First-principles data

With r²SCAN with HSE06 band edges, we obtain for arsenic substituting for phosphorus in 2-MnP4 (P-1, triclinic) (site 2i at 0.3 0.65 0.42, in the growth that favours it most) (remark: further charges may be stable) a formation energy in the 0 charge state with the Fermi level at the valence band maximum of 0.32 eV.

Calculations on free carriers (electrons) in ZrBr (R-3m, rhombohedral) with r²SCAN with spin–orbit coupling (remark: The undoped crystal's own electrons and holes change the coefficient by 10 μV/K or more up to 10²¹ per cm³ at 300 K, up to 10²¹ at 600 K and up to 10²¹ at 900 K, and the second set's often at heavier doping and lower temperature too. Those values, of which some even have their sign reversed, hang on the gap, and on giving electrons and holes the same relaxation time. r2SCAN usually makes a gap too narrow. HSE06 gives these bands a gap of 0.13 eV) yield a Seebeck coefficient α for a doping density of 1e+18/cm³ at room temperature of 9 μV K⁻¹ and a Seebeck coefficient α for a doping density of 1e+19/cm³ at room temperature of 3 μV K⁻¹.